DFT results

| formula | space group | functional | remark | mixing energy relative to LaPd6Sb and LaPt6Sb in the P4/mmm structure [meV per atom] |
|---|---|---|---|---|
| La2Pd5Pt7Sb2 | #42 | MS1 | doubtful: it includes the strain energy of another functional's geometry | -21.39 |